DD-PBE0 on r2SCAN geometries run on a-SiOₓ with x = 1.5 and one extra Ir atom, -1 charge state, Fermi level at the middle of the gap, averaged over supercells using the most stable site in each (remark: not checked against measurements; the glass is a bond-switching model) finished: dissolution energy with respect to a free Ir atom = -4.67 eV
RPBE on r2SCAN geometries run on NbN (P-6m2, no. 187), Cd_Nb, chemical potentials bounded by the elemental phases or spontaneous vacancy formation, competing compounds not considered (remark: not checked against measurements; a structure wasn't relaxed in its final electronic state) finished: heat of solution of bulk cadmium at the Nb-rich limit = 5.07 eV, heat of solution of bulk cadmium at the N-rich limit = 3.16 eV
optB86b-vdW on r2SCAN geometries run on TaN (P-6m2, no. 187), Li_Ta, chemical potentials bounded by the elemental phases or spontaneous vacancy formation, competing compounds not considered (remark: not checked against measurements; a structure wasn't relaxed in its final electronic state) finished: heat of solution of bulk lithium at the Ta-rich limit = 2.25 eV, heat of solution of bulk lithium at the N-rich limit = -0.41 eV
DFT-r2SCAN run on Ta5N6 (P63/mcm, no. 193), Ir_i (remark: not checked against measurements; the ideal crystal is unstable in this method) finished: Ir defect formation energy (reference: elemental bulk Ir) = 5.40 eV
PBEsol on rescaled r2SCAN geometries run on W (Pm-3n, no. 223), P_i, most favorable position, P 5-fold coordinated by W, with respect to P in gaseous P2 (remark: not checked against measurements) finished: solution energy without ZPE correction = 2.55 eV, E_sol incl. r2SCAN ZPE = 2.61 eV
RPBE on r2SCAN geometries run on Ti2CN (I41/amd), interstitial Sb, an ordered alloy (remark: not checked against measurements; it pushes an atom of N off its site) finished: Sb defect formation energy (reference: elemental bulk Sb) = 11.39 eV
PBE0-D3(BJ) on r2SCAN+rVV10 geometries run on vitreous LaAlO3, one H2 molecule, most stable site in a single supercell, center 2.58 Å from the nearest unperturbed host atom, shortest guest–host distance d(H–O) = 2.27 Å (remark: not checked against measurements; a learned potential made the glass) finished: E_sol (vs. free gas, < 0 if bound) = -0.12 eV
r2SCAN+rVV10 on r2SCAN geometries run on Ir atom dissolved interstitially in amorphous Si4O5N2, +3 charge state, Fermi level at the middle of the gap, averaged over supercells using the most stable site in each (remark: not checked against measurements; a learned potential made the glass) finished: solution energy with respect to elemental bulk Ir = 9.00 eV, dissolution energy with respect to a free Ir atom = 1.43 eV
RPBE on rescaled r2SCAN geometries run on Ni2Si (Pnma, no. 62), one S atom captured by the Si monovacancy, S coordination: 9 Ni, incl. E_f(V_Si) vs. elemental Si, S source: S2 gas (remark: not checked against measurements) finished: solution energy without ZPE correction = 1.51 eV, E_sol incl. r2SCAN ZPE = 1.54 eV
r2SCAN+rVV10 on rescaled r2SCAN geometries run on RuSi (Pm-3m), I trapped at a vacancy of Ru, I next to 8 Si and 6 Ru, including the vacancy's formation, I taken from HI with release of H2, removed Ru referred to the pure element (remark: not checked against measurements) finished: solution energy without ZPE correction = 9.47 eV, E_sol incl. r2SCAN ZPE = 9.49 eV
DFT-r2SCAN run on MoSi2 (I4/mmm, no. 139), one Cl atom captured by the Mo monovacancy, Cl coordination: 5 Si, incl. E_f(V_Mo) vs. elemental Mo, Cl source: Cl2 gas (remark: not checked against measurements; vacancy energies converge slowly with the cell's size in this crystal) finished: solution energy without ZPE correction = 6.43 eV, ZPE-corrected solution energy = 6.47 eV
PBEsol on r2SCAN geometries run on ZrC (Fm-3m, no. 225), Mo_Zr (remark: not checked against measurements) finished: solution energy of Mo relative to bulk Mo and bulk Zr = 1.85 eV